Computed values

* CuSbTeSe [P3m1]: HSE06+D3 calculated bandgap energy 1.1 eV
* K₂BaO₄ [Ibam]: DD-r²SCANH with spin-orbit coupling calculated bandgap energy 6.9 eV